{"compound": "Al6Ga2N4Sb3As", "space_group": "Cm, No. 8", "method": "GGA-PBEsol", "remark": "doubtful: the cell and its end members may not have kept one structure", "ΔH_mix relative to GaAl3N2Sb2 (Cmm2) and GaAl3N2As2 (Cmm2) [meV atom⁻¹]": 19.21}